We ran r2SCAN on HSE06 geometries on oxygen-site fluorine paired with hafnium-site magnesium in ferroelectric orthorhombic hafnium oxide (S = 1/2 center of charge 0 and roughly C1 symmetry, on the O site coordinated by 3 Hf at 2.10 Å on average) (remark: this charge is never the stable one; the electron may be partly the host's own) and found that its net spin on all the F atoms is 0.00 electrons, its net spin on all the Hf atoms is -0.03 electrons, its net spin on all the Mg atoms is -0.01 electrons and its net spin on all the O atoms is 1.03 electrons.
We ran PBEsol on HSE06 geometries on F on O's site next to a vacancy of Ge in α-quartz GeO2 (P3121) (charge 0, spin 1/2, about C1 symmetry) and found that its net spin on all the F atoms is 0.00 electrons, its net spin on all the Ge atoms is 0.00 electrons and its net spin on all the O atoms is 1.00 electrons.
When F on O's site next to P on Si's site in HfSiO4 (I41/amd) (charge -1, spin 1/2, about C1 symmetry) is calculated with PBEsol on HSE06 geometries (remark: this charge is never the stable one), the net spin on all the F atoms is 0.03 electrons, the net spin on all the Hf atoms is 0.09 electrons, the net spin on all the O atoms is 0.38 electrons, the net spin on all the P atoms is 0.46 electrons and the net spin on all the Si atoms is 0.04 electrons.
When F on O's site next to Ga on Hf's site in HfZrO4 (Pc) (polar orthorhombic phase, Hf and Zr in alternate (001) planes, charge -1, spin 1/2, on the O site with 2 Hf and 1 Zr at a mean 2.11 Å, about C1 symmetry) is calculated with HSE06 (remark: this charge is never the stable one), the net spin on all the F atoms is 0.04 electrons, the net spin on all the Ga atoms is 0.51 electrons, the net spin on all the Hf atoms is 0.03 electrons, the net spin on all the O atoms is 0.36 electrons and the net spin on all the Zr atoms is 0.07 electrons.
When oxygen-site fluorine paired with oxygen-site fluorine in MgO (magnesium oxide) (charge +1, spin 1/2, about D2h symmetry) is calculated with HSE06 (remark: this charge is never the stable one), the net spin on all the F atoms is 0.19 electrons, the net spin on all the Mg atoms is 0.53 electrons and the net spin on all the O atoms is 0.27 electrons.